DFT results

GeRh2SiZn4 in P-6m2, #187, (11-20)-oriented surface, slab thickness = 10.2 Å by r²SCAN+SOC (remark: doubtful: the cells may differ in a second way, such as a distortion that only some of them made, so their differences needn't come from the stated change) → near-Fermi-level density of states (DOS, window half-width ≈ 0.2 eV) 0.319 states/eV per atom
Al2Pt8Rh in C2/m, #12, (0 0 1)-oriented surface, slab thickness = 11.8 Å by WC → near-Fermi-level density of states (DOS, window half-width ≈ 0.2 eV) 0.863 states/eV per atom
MnRhAs in P63mc, (11-20) surface, 6.0 Å film by GGA-PBEsol → near-Fermi-level density of states (DOS, window half-width ≈ 0.2 eV) 0.585 states/eV per atom, spin polarisation near the Fermi level 2.05 %, maximum spin magnetic moment on a single atom 3.673 μ_B
Au2Mg3Pt in P4/mmm, #123 by r²SCAN-L → near-Fermi-level density of states (DOS, window half-width ≈ 0.2 eV) 0.319 states/eV per atom